DFT results

With r2SCAN+U, we obtain for Li₂CoCl₄ (space group Cmmm) a density of 2.67 g/cm³ and an energy above competing phases of 0 meV/atom.

Calculations on Ca₂MnO₂(OH)₃ (space group P1̄) with r2SCAN+U+rVV10 yield a volume of 11 Å³ per atom.

With r2SCAN, we obtain for Os₂Al₃ (space group I4/mmm) a magnetic moment of 0.0 μB per atom.

Calculations on NbVI₆ (space group P2/m) with r2SCAN+rVV10 yield a magnetic moment of 0.0 μB per atom.

Calculations on SrCdAsH (space group R3̄m) with r2SCANh yield a calculated band gap of 1.8 eV.

Calculations on Eu3S2F4 (space group I4/mmm) with PBE yield a shear modulus of 37 GPa and a Young's modulus of 95 GPa.

With HSE06, we obtain for Ba2LuGaO5 (space group Cmcm) a calculated band gap of 4.6 eV.

With DD-RSH-CAM with spin-orbit coupling, we obtain for ordered Hg₀.₅Cd₀.₅S (space group I4̄2d) a calculated band gap of 1.6 eV.

With r2SCAN, we obtain for CaMgAlF₇ (space group Imma) a formation energy of -3.9 eV per atom.

With PBE, we obtain for monoclinic GaTe (space group C2/m) a formation energy of -0.4 eV per atom. As measured, it has a formation enthalpy of -78 kJ/mol (298 K, calorimetry).

With HSE06, we obtain for RaBaFe₂O₅ (space group Immm) a calculated band gap of 1.9 eV.

With PBE, we obtain for Zr₄C₃S (space group P6₃/mmc) a formation energy of -1.1 eV per atom.

With r2SCAN, we obtain for ErPdB₄ (space group Imma) (remark: 4f moments left out) a magnetic moment of 0.0 μB per atom.

Calculations on Cs₂AgTeCl (space group P6̄m2) with HSE06 yield a calculated least direct gap of 1.71 eV.

With the Bethe-Salpeter equation (on r2SCAN's bands, from HSE06's gap), we obtain for RaBa₂Cl₆ (space group Immm) (gap: HSE06) a photon energy of the first bright exciton (counted from HSE06's gap) of 6.00 eV.

With PBE, we obtain for AgMnTeO₆ (space group C2) a volume of 12 Å³ per atom.